Calculated properties

At the HSE06 level, Cu₂BiYO₄ (P3̄m1, trigonal) (1/1 superlattice) shows a ΔEf of -1.70 eV per atom. At the r²SCAN level, K₄Br₂IClF₄ (Amm2, orthorhombic) shows a harmonic mean of the directional hole effective masses of 1.790 mₑ.